First-principles data

At the HSE06 level, Y on Al's site in zinc-blende AlP (F-43m) (neutral) (remark: from a small supercell, whose images affect the defect strongly) shows an onsite force constant Φii of the yttrium atom along any direction of 11.1 eV/Å².